First-principles data

PBE0-D3(BJ)//ωB97X-D3(BJ) run on the gas-phase dissociative electron attachment e⁻ + Ni(OH)(Me-amd) → Ni(OH)⁻ + Me-amd, Me-amd: N,N'-dimethylacetamidinato (remark: not checked against measurements; a ground state's spin is unsure) finished: Eth (thermochemical, 0 K) = 2.56 eV
r²SCAN-D4//ωB97X-D3(BJ) run on gas-phase dissociative ionization e⁻ + GeCl4(PMe3) → GeCl4 + PMe3⁺ + 2 e⁻ (remark: not checked against measurements) finished: Eth (thermochemical, 0 K) = 8.00 eV
CCSD(T)//ωB97X-D3(BJ) run on gas-phase DEA reaction LaF2 + e⁻ → LaF + F⁻ (remark: not checked against measurements) finished: Eth (thermochemical, 0 K) = 3.22 eV
r²SCAN-D4//ωB97X-D3(BJ) run on gas-phase dissociative electron attachment e⁻ + RuCp(CO) → Ru(CO)⁻ + Cp (remark: not checked against measurements) finished: Eth (thermochemical, 0 K) = 2.30 eV